First-principles data

compound, symmetry, system, method, remark, result, experimental value
ordered Hg0.5Zn0.5S, #156, "neutral sulfur self-interstitial (S_{i}), 36 atoms per supercell, pure elements as reference", DFT-PBEsol, -, formation energy 1.3 eV, -
Hf2ZrC3, Immm, "(001) surface, 14.7 Å film", DFT-PBEsol, -, surface energy 3.9 J/m², -
ordered Mg0.5Hg0.5Se, #156, "(11-20) slab, film thickness 4.3 Å", DFT (LDA), -, computed smallest direct gap 2.066 eV, -
η-Sn4Au, #68, "platinum atom occupying a gold lattice site (Pt_{Au}), dopant: Pt, 16.7%", DFT-PBEsol, -, lattice constant a 6.495 Å; lattice constant b 11.88 Å; lattice constant c 6.395 Å; mean distance from the doped site to its 8 nearest neighbours 2.797 Å; change in volume per atom -0.700 %, -
HfSiC2, #156, "gallium atom occupying a silicon lattice site (Ga_{Si}) (site 1 of 2), site fraction 1/8", RPBE, doubtful: it includes the strain energy of another functional's geometry, substitution energy 1.8 eV, -
MgCaSr2C4O12, #6, -, DFT-PBE, -, transverse speed of sound in a polycrystal 2.853 km/s; elastic Debye temperature 414.2 K, -
CuLiO, #139, "(110) slab, film thickness 12.0 Å", DFT-PBEsol, -, ionization potential 4.0 eV, -
SnCdSb2, #156, -, optB88-vdW, -, elastic constant C13 18.25 GPa; elastic constant C33 59.62 GPa; elastic constant C44 9.36 GPa; Poisson's ratio (Hill average) 0.356; longitudinal speed of sound in a polycrystal 3.016 km/s; transverse speed of sound in a polycrystal 1.424 km/s, -
InP, I-4m2, "Pb substituting for In, under -0.5% of biaxial strain in the (001) plane, 1 in 16", PBE0, "doubtful: the step to a band edge, which was taken from another method's bands, may not hold here", computed gap between filled and empty levels 0.424 eV, -
CoFeMo3CrB4, #6, -, DFT-PBEsol, -, density of states within about 0.4 eV of the Fermi level 0.738 states/eV per atom; spin polarisation near the Fermi level -7.56 %; largest spin moment on one atom 1.725 μB, -
YSc2In2N5, R-3m, -, PET-OMAD-S (machine-learned potential), -, bulk modulus 178 GPa, -
Zn2Li2PAs, #160, "sulfur atom occupying a phosphorus lattice site (S_{P}), +1.2% biaxial strain in the (0001) plane (cubic {111}), 1 in 4 substituted", SevenNet-l3i5 (machine-learned potential), -, substitution energy -0.6 eV, -
HgCd2F6, #71, "(100) slab, film thickness 5.8 Å", DFT-PBEsol, -, surface energy 0.6 J/m², -
GaAl, R-3m, "(10-10) surface, 10.0 Å film", DFT-PBE, doubtful: it includes the strain energy of another functional's geometry, surface energy 0.5 J/m², -
LiTaO3, C2/m, -, DFT-PBE, doubtful: it includes the strain energy of another functional's geometry, formation energy -2.7 eV per atom, "LiTaO3 (hexagonal, R3c): formation enthalpy = -1419.2 kJ/mol (298 K)"
TiBrCl, #129, "(101) slab, film thickness 10.8 Å", DFT (LDA), -, largest spin moment on one atom 1.441 μB, -